Simulation summary

zirconium indium tin carbide Zr4InSnC2 in P-6m2, No. 187 by r2SCAN => ħω_ph at 50% of cumulative ρ(77 K) 12 meV
Mg3BeAl8O16 in P63mc by r2SCAN => rms thermal displacement of O atoms parallel to c at 298 K 0.061 Å, root mean square atomic displacement (O, ⊥ c, 298 K) 0.061 Å
FeTe6O13 in P-1, No. 2 by r2SCAN+U and HSE06 => total (electronic + ionic) dielectric constant 28.8
Y4N2Te2S in C2/m, No. 12 by r2SCAN => strongest IR peak position 569 cm⁻¹, integrated IR intensity (strongest peak) 3338 km/mol, total IR intensity 9151 km/mol, maximum polar LO phonon wavenumber 671 cm⁻¹
SrAu2F12 in P-4m2, electrons by r2SCAN + SOC => Seebeck coefficient at 300 K and a carrier concentration of 1e+18 cm⁻³ -598 μV K⁻¹, Seebeck coefficient at 300 K and a carrier concentration of 1e+19 cm⁻³ -401 μV K⁻¹, Seebeck coefficient at 300 K and a carrier concentration of 1e+20 cm⁻³ -221 μV K⁻¹, Seebeck coefficient at 300 K and a carrier concentration of 1e+21 cm⁻³ -95 μV K⁻¹
lanthanum silver oxide LaAgO2 in R-3m, No. 166, free carriers (electrons) by HSE06 + SOC => Seebeck coefficient at 300 K and a carrier concentration of 1e+18 cm⁻³ -576 μV K⁻¹, Seebeck coefficient at 300 K and a carrier concentration of 1e+19 cm⁻³ -379 μV K⁻¹, Seebeck coefficient at 300 K and a carrier concentration of 1e+20 cm⁻³ -191 μV K⁻¹, Seebeck coefficient at 300 K and a carrier concentration of 1e+21 cm⁻³ -58 μV K⁻¹
Sc2MnSe2S2 in Cm, No. 8, at 600 kelvin by r2SCAN => lattice thermal conductivity κL in the a direction 1.0 W/(m·K), LTC along the b-axis 1.9 W/(m·K), lattice thermal conductivity along the c axis 1.2 W/(m·K)
Ag2YSbS4 in P2/m, No. 10, free carriers (electrons) by r2SCAN + SOC (remark: The undoped crystal's own electrons and holes change the coefficient by 10 μV/K or more up to 10¹⁸ per cm³ at 600 K and up to 10¹⁹ at 900 K, and the second set's often at heavier doping and lower temperature too. Those values hang on the gap, and on giving electrons and holes the same relaxation time. r2SCAN usually makes a gap too narrow. HSE06 gives these bands a gap of 0.79 eV) => maximum power factor per unit relaxation time (PF/τ) for Seebeck magnitudes ≥ 100 μV/K at 300 K 6.0 ×10¹⁰ W/(m K² s), maximum power factor per unit relaxation time (PF/τ) for Seebeck magnitudes ≥ 100 μV/K at 600 K 45 ×10¹⁰ W/(m K² s)
Cu2InBS4 in I-4 by r2SCAN (remark: signs depend on the cell's orientation) => SHG tensor component d31 -49.7 pm/V, SHG tensor component d14 -0.61 pm/V
Sm2SiO4Se in Pbcm, No. 57, Se 3d level, reference: 2H-NbSe2, in space group 194 by r2SCAN => EB measured from E_VBM 52.79 eV, core-electron binding energy shift (ΔCEBE) -0.31 eV, initial-state component of the XPS chemical shift -1.30 eV, BE shift due to core-hole screening 0.99 eV
potassium sodium aluminum arsenide K2NaAlAs2 in Ibam, No. 72 by r2SCAN+rVV10 => rms displacement u_rms of K along [100] at T = 298 K 0.156 Å, r.m.s. amplitude of vibration of potassium parallel to the b axis at 298 K 0.140 Å, rms thermal displacement of K atoms parallel to c at 298 K 0.151 Å, rms displacement u_rms of Na along [100] at T = 298 K 0.119 Å, r.m.s. amplitude of vibration of sodium parallel to the b axis at 298 K 0.150 Å, rms thermal displacement of Na atoms parallel to c at 298 K 0.122 Å
sodium cobalt selenide Na6CoSe4 in P63mc, No. 186, at 300 kelvin by r2SCAN => 50% thermal conductivity accumulation frequency at 100 nm grain size 37 cm⁻¹, 90% thermal conductivity accumulation frequency at 100 nm grain size 100 cm⁻¹